DFT results

With MACE-MPA-0 (machine-learned potential), we obtain for Sr2HfTiO6 (Pmm2) (+1.5% biaxial strain in the (001) plane) an E_strain of 5.990 meV atom⁻¹ and an average in-plane stress (tensile positive) of 4.684 GPa.
With AM05, we obtain for AlInGa2Sb4 (P-4m2) ((100) in-plane biaxial strain of -1%) an E_strain of 1.990 meV atom⁻¹ and an average in-plane stress (tensile positive) of -1.052 GPa.
Calculations on 4H-ZnS ((0001) in-plane biaxial strain of -1.5%) with GGA-PBEsol yield an E_strain of 4.645 meV atom⁻¹ and an average in-plane stress (tensile positive) of -2.454 GPa.
With Stillinger-Weber (force field), we obtain for CdHgS2 (Pmm2) (-1% biaxial strain in the (100) plane) an E_strain of 1.895 meV atom⁻¹ and an average in-plane stress (tensile positive) of -1.235 GPa.
With GGA-PBE, we obtain for SnGeO4 (Cmmm) (+0.5% axial strain in the [100] direction) an E_strain of 0.210 meV atom⁻¹ and a longitudinal stress in uniaxial tension (+) or compression (−) of 1.537 GPa.
Calculations on Nb6WC2N5 (P3m1) (+1% biaxial strain in the (0001) plane) with LAK (remark: doubtful: it includes the strain energy of another functional's geometry) yield an E_strain of -15.88 meV atom⁻¹.
With GGA-PBEsol, we obtain for Ga2B3P5 (Imm2) (+2.4% axial strain in the [001] direction) an E_strain of 5.304 meV atom⁻¹ and a longitudinal stress in uniaxial tension (+) or compression (−) of 4.917 GPa.
With GGA-PBEsol, we obtain for Ga2Al2SbAs3 (R3m) ((11-20) in-plane biaxial strain of +3%) an E_strain of 17.57 meV atom⁻¹ and an average in-plane stress (tensile positive) of 3.742 GPa.
With GGA-PBEsol, we obtain for BaSrHf2O6 (P4/mmm) ((110) in-plane biaxial strain of -1.6%) an E_strain of 7.586 meV atom⁻¹ and an average in-plane stress (tensile positive) of -6.471 GPa.
With MACE-MPA-0 (machine-learned potential), we obtain for MnPtNi6 (P4/mmm) (-1% axial strain in the [110] direction) an E_strain of 0.988 meV atom⁻¹ and a longitudinal stress in uniaxial tension (+) or compression (−) of -2.724 GPa.
Calculations on Cu15Al4 (P4/mmm) ((001) biaxial strain, ε∥ = -3%, ε⊥ = 0) with EAM (force field) yield an E_strain of 23.18 meV atom⁻¹ and an average in-plane stress (tensile positive) of -10.98 GPa.
Calculations on LaFe2P2 (I4/mmm) ((001) in-plane biaxial strain of -1.6%) with MACE-MPA-0 (machine-learned potential) yield an E_strain of 5.451 meV atom⁻¹ and an average in-plane stress (tensile positive) of -3.412 GPa.
Calculations on ZnWO4 (P2/c) (+0.75% uniaxial strain along [100]) with MACE-MPA-0 (machine-learned potential) yield an E_strain of 0.270 meV atom⁻¹ and a longitudinal stress in uniaxial tension (+) or compression (−) of 0.996 GPa.
Calculations on Ga4Al2PAs5 (Cm) ((100) in-plane biaxial strain of +1.5%) with PET-OMat-S (machine-learned potential) yield an E_strain of 4.637 meV atom⁻¹ and an average in-plane stress (tensile positive) of 2.094 GPa.
Calculations on Ge2Sb4SeTe7 (Cm) (-1.6% axial strain in the [010] direction) with r2SCAN+rVV10 yield an E_strain of 1.507 meV atom⁻¹ and a longitudinal stress in uniaxial tension (+) or compression (−) of -1.004 GPa.
Calculations on WMoO4 (Cmmm) (+1.5% axial strain in the [010] direction) with RPBE (remark: doubtful: it includes the strain energy of another functional's geometry) yield an E_strain of -0.091 meV atom⁻¹.
Calculations on Au2Ni3Sn2 (C2/m) (-1.5% axial strain in the [001] direction) with PET-OMat-S (machine-learned potential) yield an E_strain of 1.284 meV atom⁻¹ and a longitudinal stress in uniaxial tension (+) or compression (−) of -1.647 GPa.
With rVV10, we obtain for WMoS2Te2 (P-6m2) (-3% axial strain in the [1-100] direction) an E_strain of 10.36 meV atom⁻¹ and a longitudinal stress in uniaxial tension (+) or compression (−) of -4.902 GPa.
Calculations on Zr2PtNiSi4 (Pm) ((001) biaxial strain, ε∥ = +2%, ε⊥ = 0) with PET-OMat-S (machine-learned potential) yield an E_strain of 11.95 meV atom⁻¹ and an average in-plane stress (tensile positive) of 5.876 GPa.
With PET-MAD-S 1.6 (machine-learned potential), we obtain for GaAl5P6 (Cm) ((100) in-plane biaxial strain of +1%) an E_strain of 1.617 meV atom⁻¹ and an average in-plane stress (tensile positive) of 1.228 GPa.
With GGA-PBE, we obtain for Nb2AsP (Cm) (+1% axial strain in the [100] direction) an E_strain of 0.962 meV atom⁻¹ and a longitudinal stress in uniaxial tension (+) or compression (−) of 1.989 GPa.
With LDA, we obtain for α-La2S3 ((001) in-plane biaxial strain of +1%) an E_strain of 1.814 meV atom⁻¹ and an average in-plane stress (tensile positive) of 1.429 GPa.
Calculations on BaSrBi6 (P4/mmm) (-3% axial strain in the [100] direction) with GGA-PBEsol (remark: doubtful) yield an E_strain of 2.157 meV atom⁻¹.
Calculations on Cd2ZnS3 (C2) ((001) biaxial strain, ε∥ = +2%, ε⊥ = 0) with Stillinger-Weber (force field) yield an E_strain of 8.610 meV atom⁻¹ and an average in-plane stress (tensile positive) of 2.921 GPa.
Calculations on gamma-InSe (-0.8% axial strain in the [11-20] direction) with PET-OMat-S+D3(BJ) (machine-learned potential) yield an E_strain of 0.308 meV atom⁻¹ and a longitudinal stress in uniaxial tension (+) or compression (−) of -0.418 GPa.
Calculations on Ge2Si (P3m1) (+2% uniaxial strain along [11-20], other dimensions held) with PET-OMAD-S (machine-learned potential) yield an E_strain of 3.427 meV atom⁻¹ and a longitudinal stress in uniaxial tension (+) or compression (−) of 2.533 GPa.
Calculations on MnFeCo (I4mm) (sheared by +3.38% between the [100] and [001] axes) with MEAM (force field) yield an E_strain of 3.147 meV atom⁻¹ and a shear component of the stress tensor of 2.552 GPa.
With rigid-ion Morse (force field), we obtain for BaSrZr2O6 (Amm2) ((100) in-plane biaxial strain of +0.8%) (remark: doubtful) an E_strain of 2.480 meV atom⁻¹ and an average in-plane stress (tensile positive) of 3.301 GPa.
Calculations on Li3Co2NiO6 (C2/m) ((001) in-plane biaxial strain of -0.8%) with PET-OMat-S (machine-learned potential) yield an E_strain of 0.790 meV atom⁻¹ and an average in-plane stress (tensile positive) of -1.897 GPa.
With MACE-MPA-0 (machine-learned potential), we obtain for MgCd3S4 (R3m) (+2.4% strain along [0001], no Poisson relaxation) an E_strain of 3.829 meV atom⁻¹ and a longitudinal stress in uniaxial tension (+) or compression (−) of 1.997 GPa.
Calculations on Ga2PAs (Cm) (+1.5% uniaxial strain along [100]) with GGA-PBEsol yield an E_strain of 1.667 meV atom⁻¹ and a longitudinal stress in uniaxial tension (+) or compression (−) of 1.787 GPa.
Calculations on GaInO3 (R32) (-1.5% axial strain in the [0001] direction) with MACE-MPA-0+D3(BJ) (machine-learned potential) yield an E_strain of 1.543 meV atom⁻¹ and a longitudinal stress in uniaxial tension (+) or compression (−) of -2.868 GPa.